Calculated properties

| Crystal | Symmetry | Case | Method | Remark | Result | lab value |
|---|---|---|---|---|---|---|
| rock-salt PbSe | Fm-3m | (110) surface, 13.2 Å film | DFT-r2SCAN | - | ionization potential (IP) 4.78 eV | - |
| α-MoSi2 | - | (001) facet, 11.7 Å film | DFT-PBEsol | - | work function Φ 4.48 eV | MoSi2 (I4/mmm): work function = 4.73 eV |
| double perovskite TaYBa2O6 | #225 | (110) facet, 9.0 Å film | DFT-r2SCAN | doubtful: it includes the strain energy of another functional's geometry | surface energy per unit area 1.48 J m-2 | - |
| Al8TaTi3 | #44 | point defect V_Ti^{×} (site 3 of 3), 24-atom cell | MS2 | - | density of states N(E) averaged over approximately E_F ± 0.4 eV 0.420 states/eV per atom | - |
| CuCaP | #194 | (11-20) facet, 6.1 Å film | DFT-r2SCAN | - | E_vac − E_CBM 3.49 eV | - |
| Co2RhRu2 | #160 | (11-20) facet, 5.2 Å film | DFT-r2SCAN | doubtful | work function Φ 4.44 eV | - |
| ordered W0.5Mo0.5N | #156 | (11-20) facet, 7.3 Å film | DFT-PBE | - | density of states N(E) averaged over approximately E_F ± 0.2 eV 0.470 states/eV per atom | - |
| HfSSe | #156 | two-dimensional (2D) nanosheet, 1 layer | PBE0@PBE | doubtful: the k-mesh, or the interpolation on it, may be too coarse | calculated min. direct gap 3.276 eV | - |
| chalcopyrite GaCuSe2 | #122 | point defect Ge_Ga, 1 in 8 | PET-OMAD-S (machine-learned potential) | - | substitution energy 1.34 eV | - |
| ordered HgTe0.25Se0.75 | #215 | - | DFT (LDA) | - | frequency of the highest optical mode at Γ in the computed cell 186.0 cm⁻¹; ΔH_mix relative to HgSe (F-43m) and HgTe (F-43m) 7.481 meV per atom | - |
| PdPtSi | #12 | point defect Zn_Pd, 1 in 8 | PET-OMAD-S (machine-learned potential) | doubtful | substitution energy 1.40 eV | - |
| ordered In0.5Ga0.5Se | #160 | two-dimensional (2D) nanosheet, 1 layer | HSE06@PBE | - | calculated min. direct gap 2.425 eV | - |